{"compound": "α-Al2O3", "space_group": "R-3c", "system": "Mn migration by the interstitial mechanism, path: the lowest for long-range travel within one plane, charge +1", "method": "r²SCAN", "remark": "a change of spin could lower the barrier; a rival form or path lies close; the supercell may bias an open shell's anisotropy; not checked against measurements", "strain derivative of the migration barrier for biaxial strain in the (001) plane (tensile positive) [meV/%]": -158, "minimum strain derivative of the migration barrier over orientations, uniaxial stress along [100] (tensile strain positive) [meV/%]": -144, "largest (most positive) strain coefficient of the migration energy among orientations, under uniaxial tension along [100] [meV/%]": -1}
{"compound": "rhombohedral perovskite lanthanum aluminate", "system": "diffusion of interstitial vanadium, path: the lowest for long-range travel along one line, charge +2", "method": "r²SCAN", "remark": "rough, as the host's stress is far from linear; a rival form or path lies close; the supercell may bias an open shell's anisotropy; not checked against measurements", "strain derivative of the migration barrier for biaxial strain in the (001) plane (tensile positive) [meV/%]": -170, "minimum strain derivative of the migration barrier over orientations, uniaxial stress along [100] (tensile strain positive) [meV/%]": -281, "largest (most positive) strain coefficient of the migration energy among orientations, under uniaxial tension along [100] [meV/%]": 132}